crystal & space group & method & calculated smallest direct band-gap energy E$_{g}$,dir [eV] \\
\hline
monoclinic NiCuI$_{4}$ & C2, monoclinic & HSE06 & 1.13 \\